DFT-r2SCAN predicts that SnZn2Ni5 (I4/mmm, tetragonal) has a n(Sn 5p) per atom summed over filled states of 3.1 and a barycentre of the filled part of the Sn 5p band referenced to the Fermi energy of -4.48 eV. r2SCAN+rVV10 gives Bi2Ba3S7 (C2/m, monoclinic) a n(Ba 5p) per atom summed over filled states of 6.0, an occupied Ba 5p band center relative to the valence band maximum of -11.77 eV, a n(Bi 6s) per atom summed over filled states of 1.9, an occupied Bi 6s band center relative to the valence band maximum of -10.05 eV, a n(Bi 6p) per atom summed over filled states of 2.4 and a n(S 3p) per atom summed over filled states of 4.9. DFT-r2SCAN predicts that Sn4Ag4Sc3 (Immm, orthorhombic) has a n(Sc 3d) per atom summed over filled states of 1.8, a barycentre of the filled part of the Sc 3d band referenced to the Fermi energy of -1.66 eV, a n(Ag 4d) per atom summed over filled states of 9.8, a barycentre of the filled part of the Ag 4d band referenced to the Fermi energy of -5.58 eV, a n(Sn 5s) per atom summed over filled states of 1.5 and a barycentre of the filled part of the Sn 5s band referenced to the Fermi energy of -7.99 eV. DFT-r2SCAN gives Pt9CoZr2 (P4/mmm, tetragonal) a n(Zr 4d) per atom summed over filled states of 2.9, a barycentre of the filled part of the Zr 4d band referenced to the Fermi energy of -3.82 eV, a n(Co 3d) per atom summed over filled states of 7.4, a barycentre of the filled part of the Co 3d band referenced to the Fermi energy of -3.22 eV, a n(Pt 5d) per atom summed over filled states of 9.0 and a barycentre of the filled part of the Pt 5d band referenced to the Fermi energy of -3.59 eV. DFT-r2SCAN predicts that ZrFeAl (Imma) has a n(Zr 4d) per atom summed over filled states of 3.1, a barycentre of the filled part of the Zr 4d band referenced to the Fermi energy of -1.84 eV, a n(Fe 3d) per atom summed over filled states of 6.7, a barycentre of the filled part of the Fe 3d band referenced to the Fermi energy of -2.43 eV, a n(Al 3p) per atom summed over filled states of 2.5 and a barycentre of the filled part of the Al 3p band referenced to the Fermi energy of -2.98 eV. DFT-r2SCAN predicts that BiRh3Te (Pmc21, orthorhombic) has a n(Te 5s) per atom summed over filled states of 1.7, a barycentre of the filled part of the Te 5s band referenced to the Fermi energy of -12.58 eV, a n(Te 5p) per atom summed over filled states of 3.9 and a barycentre of the filled part of the Te 5p band referenced to the Fermi energy of -4.59 eV. r2SCAN+rVV10 predicts that C4H9Cl3Sn (P21/m, monoclinic) has a n(Cl 3p) per atom summed over filled states of 5.4 and an occupied Cl 3p band center relative to the valence band maximum of -1.69 eV. r2SCAN+U predicts that NiP2O6 (C2/c) has a n(Ni 3d) per atom summed over filled states of 8.2, an occupied Ni 3d band center relative to the valence band maximum of -1.92 eV, a n(P 3p) per atom summed over filled states of 1.1, an occupied P 3p band center relative to the valence band maximum of -6.12 eV, a n(O 2p) per atom summed over filled states of 5.1 and an occupied O 2p band center relative to the valence band maximum of -3.33 eV. DFT-r2SCAN gives Pd6CrTe (P4/mmm, tetragonal) a n(Te 5p) per atom summed over filled states of 3.8 and a barycentre of the filled part of the Te 5p band referenced to the Fermi energy of -5.33 eV. r2SCAN+U gives garnet-type Cr2Mn3Ge3O12 a n(Mn 3d) per atom summed over filled states of 5.2, an occupied Mn 3d band center relative to the valence band maximum of -2.58 eV, a n(Cr 3d) per atom summed over filled states of 4.0, an occupied Cr 3d band center relative to the valence band maximum of -2.49 eV, a n(Ge 4s) per atom summed over filled states of 0.5 and an occupied Ge 4s band center relative to the valence band maximum of -8.34 eV. DFT-r2SCAN predicts that Bi5La3O12 (I-43m, cubic) has a n(Bi 6p) per atom summed over filled states of 1.5, an occupied Bi 6p band center relative to the valence band maximum of -2.87 eV, a n(O 2p) per atom summed over filled states of 4.9 and an occupied O 2p band center relative to the valence band maximum of -1.80 eV. r2SCAN+U predicts that Co2AcO6 (C2/m, monoclinic) has a n(O 2p) per atom summed over filled states of 4.7 and an occupied O 2p band center relative to the valence band maximum of -2.61 eV. DFT-r2SCAN gives RuWTaTi (P4mm, tetragonal) a n(Ru 4d) per atom summed over filled states of 7.3 and a barycentre of the filled part of the Ru 4d band referenced to the Fermi energy of -2.88 eV. DFT-r2SCAN predicts that Ni6VMg (P4/mmm, tetragonal) has a n(V 3d) per atom summed over filled states of 4.0, a barycentre of the filled part of the V 3d band referenced to the Fermi energy of -2.77 eV, a n(Ni 3d) per atom summed over filled states of 8.9 and a barycentre of the filled part of the Ni 3d band referenced to the Fermi energy of -2.02 eV. r2SCAN+U gives CuAgTl2F8 (P-1, triclinic) a n(Tl 6s) per atom summed over filled states of 0.9, a barycentre of the filled part of the Tl 6s band referenced to the Fermi energy of -5.62 eV, a n(Tl 6p) per atom summed over filled states of 0.5, a barycentre of the filled part of the Tl 6p band referenced to the Fermi energy of -5.57 eV, a n(Ag 4d) per atom summed over filled states of 9.9 and a barycentre of the filled part of the Ag 4d band referenced to the Fermi energy of -1.57 eV. DFT-r2SCAN gives Pt4La3 (R-3, rhombohedral) a n(La 5d) per atom summed over filled states of 2.0, a barycentre of the filled part of the La 5d band referenced to the Fermi energy of -3.15 eV, a n(La 4f) per atom summed over filled states of 0.2, a barycentre of the filled part of the La 4f band referenced to the Fermi energy of -2.62 eV, a n(Pt 5d) per atom summed over filled states of 9.0 and a barycentre of the filled part of the Pt 5d band referenced to the Fermi energy of -3.18 eV. r2SCAN+U predicts that SrCoAsO5H (P212121, orthorhombic) has a n(Co 3d) per atom summed over filled states of 7.2, an occupied Co 3d band center relative to the valence band maximum of -2.38 eV, a n(H 1s) per atom summed over filled states of 0.3, an occupied H 1s band center relative to the valence band maximum of -6.71 eV, a n(As 4s) per atom summed over filled states of 0.5 and an occupied As 4s band center relative to the valence band maximum of -9.18 eV. DFT-r2SCAN gives Zn3La7N2 (Cmmm, orthorhombic) a n(La 5d) per atom summed over filled states of 2.2, a barycentre of the filled part of the La 5d band referenced to the Fermi energy of -1.47 eV, a n(La 4f) per atom summed over filled states of 0.2, a barycentre of the filled part of the La 4f band referenced to the Fermi energy of -1.70 eV, a n(Zn 3d) per atom summed over filled states of 10 and a barycentre of the filled part of the Zn 3d band referenced to the Fermi energy of -6.75 eV. DFT-r2SCAN predicts that MgTi2W (P4/mmm) has a n(Ti 3d) per atom summed over filled states of 3.0, a barycentre of the filled part of the Ti 3d band referenced to the Fermi energy of -1.48 eV, a n(W 5d) per atom summed over filled states of 5.3 and a barycentre of the filled part of the W 5d band referenced to the Fermi energy of -1.90 eV. r2SCAN+U+rVV10 predicts that RbMnBr2Cl (R-3m) has a n(Rb 4p) per atom summed over filled states of 6.0, an occupied Rb 4p band center relative to the valence band maximum of -9.92 eV, a n(Mn 3d) per atom summed over filled states of 5.2, an occupied Mn 3d band center relative to the valence band maximum of -3.23 eV, a n(Br 4p) per atom summed over filled states of 5.6 and an occupied Br 4p band center relative to the valence band maximum of -1.97 eV. DFT-r2SCAN gives CuAlOSe (P4/nmm) a n(Se 4p) per atom summed over filled states of 4.8 and a barycentre of the filled part of the Se 4p band referenced to the Fermi energy of -3.72 eV. r2SCAN+U predicts that Tl2Co(H2P2O7)2·2H2O (P-1, triclinic) has a n(Tl 6s) per atom summed over filled states of 2.0, an occupied Tl 6s band center relative to the valence band maximum of -2.72 eV, a n(Tl 6p) per atom summed over filled states of 0.4, an occupied Tl 6p band center relative to the valence band maximum of -3.74 eV, a n(Co 3d) per atom summed over filled states of 7.2 and an occupied Co 3d band center relative to the valence band maximum of -2.00 eV. r2SCAN+rVV10 gives K7O2Br3 (I4/mmm, tetragonal) a n(K 3p) per atom summed over filled states of 6.0, an occupied K 3p band center relative to the valence band maximum of -14.11 eV, a n(O 2p) per atom summed over filled states of 5.4, an occupied O 2p band center relative to the valence band maximum of -0.52 eV, a n(Br 4p) per atom summed over filled states of 5.7 and an occupied Br 4p band center relative to the valence band maximum of -4.06 eV. DFT-r2SCAN gives ZrPd15Bi4 (P4/mmm) a n(Bi 6p) per atom summed over filled states of 3.0 and a barycentre of the filled part of the Bi 6p band referenced to the Fermi energy of -4.63 eV.